r2SCAN meta-GGA run on V_O with added S near the a-SiO2/a-InGaZnO4 interface, at a depth of 0.8 Å in amorphous InGaZnO4 from interface 1 (remark: one site in one model; a lower structure may be missing; includes a wider rearrangement of the stack; an unsure charge correction; not checked against measurements) finished: passivation reaction energy (negative if exothermic) exchanging atoms with orthorhombic S8 (Fermi level at mid-gap of amorphous InGaZnO4) = 0.47 eV, passivation reaction energy using H2S as the source and giving off H2 (negative for exothermic), with E_F at mid-gap of amorphous InGaZnO4 = 0.75 eV